- ZnTiO3 in Imma, #74: r2SCAN+U volume per atom 11.1 Å3/atom
- BaZn2N2 in Pnma, #62: r2SCAN meta-GGA volume per atom 14.3 Å3/atom
- Rb2Sr3Cl8 in C2/m, #12: r2SCAN+rVV10 volume per atom 36.3 Å3/atom
- Hf4SbTe in P4/nmm, #129: r2SCAN meta-GGA volume per atom 21.9 Å3/atom
- RaCd30S31 in R-3, #148: r2SCAN meta-GGA volume per atom 20.7 Å3/atom
- PdPt2RhSe4I2F2 in Pm, #6: rev-vdW-DF2 volume per atom 22.3 Å3/atom
- Mg2PdF6 in P42/mnm, #136: r2SCAN meta-GGA volume per atom 11.9 Å3/atom
- CsAl3Sb2Te2 in P42/mmc, #131: HSE06+D3 volume per atom 31.4 Å3/atom
- BaMg2Al2TiSi2O12 in C2, #5: r2SCAN meta-GGA volume per atom 12.2 Å3/atom
- BiCu23GaAs7S32 in P-42m, #111: r2SCANh volume per atom 18.6 Å3/atom
- Bi12In19IrO48 in P-1: r2SCANh volume per atom 14.7 Å3/atom
- Hf18Sn5OsO48 in C2, #5: r2SCAN meta-GGA volume per atom 12.1 Å3/atom